{"compound": "bare NiSi (010) substrate (Pnma axes, b < a, c)", "system": "surface Ni atom (bonded to 4 Si, and to C of the adsorbate; 0.3 Å above the adsorbate-free surface's top heavy atom; one of 2 alike) beside intact adsorbed W(CO)6, coverage = 0.89/nm2", "method": "PBEsol ΔSCF on r²SCAN+rVV10 geometries", "remark": "its lab check passed, but had no case like this; the thin slab distorts; the surface is metastable, as it has a lower form; a bond of the surface opens", "ΔEB(Ni 2p3/2) relative to the substrate line [eV]": -0.33}